First-principles data

CaYCuAs₂ (space group P6₃mc, no. 186) was studied in the study of doping limits (r2SCAN, against HSE06's band edges), where its n-type doping limit below the conduction-band bottom equals 0.20 eV and its p-type doping limit above the valence-band top equals -0.60 eV.

Hf₃TiPoTe (space group P4mm, no. 99) was studied in r2SCAN+D4 (remark: the magnetic order is undecided), where its largest atomic moment equals 0.11 μB, its magnetisation equals 0.00 T, its size of the spin polarisation at Fermi level equals 6 % and its lead of parallel spins over the best other order equals -1 meV per magnetic atom.